{"compound": "MoSi2-type Ti2Pd", "space_group": "I4/mmm", "system": "(101) surface, 5.9 Å film", "method": "r2SCAN meta-GGA", "density of states within about 0.2 eV of the Fermi level [states/eV per atom]": 1.203}
{"compound": "cubic ZnNiHfMg", "space_group": "F-43m", "method": "SCAN+rVV10", "density of states within about 0.2 eV of the Fermi level [states/eV per atom]": 0.525, "mean Fermi velocity [10⁵ m/s]": 4.275}